According to optB88-vdW//rev-vdW-DF2, the reaction Ir(C2H4)2(acac)* → Ir(CH3C(O)CC(CH3)O)(C2H4)2* + H* on Ir(211) precovered with 2.2 B per nm² (1.82 nm² cell, acac: acetylacetonate) (remark: the same calculation in rev-vdW-DF2 missed its lab check on clean surfaces' barriers; it may split as it lands) has an activation barrier from the adsorbed reactant of 0.65 eV. According to optB88-vdW//rev-vdW-DF2, the reaction RhCp(CO)2* → Rh(CO)2* + (Cp)* on Rh(211) precovered with 7.9 O per nm² (1.78 nm² cell) (remark: the same calculation in rev-vdW-DF2 missed its lab check on clean surfaces' barriers; the layer rearranges into a higher form than its reference, and a lower one may exist; an adsorbate's ring lies on the surface, and has nearly left its metal) has an activation barrier from the adsorbed reactant of 0.44 eV. According to r2SCAN+rVV10//rev-vdW-DF2, Mo(111): BH2OC(CH3)(CHC(CH3)(O))* -> BHOC(CH3)(CHC(CH3)(O))* + H* (remark: the same calculation in rev-vdW-DF2 missed its lab check; a lower, chelated state may have been missed; the top lies below the separated reactants or products) has an activation barrier from the adsorbed reactant of -0.01 eV. According to RPBE//rev-vdW-DF2, the reaction Ru(CH2CHCHCH2)(CO)3* → Ru(CH2CHCHCH2)(CO)2* + CO* on Ru(0001) precovered with 7.5 CO per nm² (1.59 nm² cell) (remark: the saddle has no imaginary mode on a rigid slab; the reactant is unbound in this method, so this means little; the top lies below the separated reactants or products) has an activation barrier from the adsorbed reactant of -0.04 eV.